First-principles data

Crystal	Space group	Theory	Result
sodium orthothiosilicate	P-42<sub>1</sub>c, no. 114	r2SCAN	nearest-neighbour Si–S distance 2.14 Å; nearest-neighbour Na–S distance 2.77 Å
Cu<sub>6</sub>AuGe<sub>2</sub>	P-62m, no. 189	r2SCAN	CIELAB lightness L* 84; a* value 1; CIE b* 2; C* (CIELAB color) 2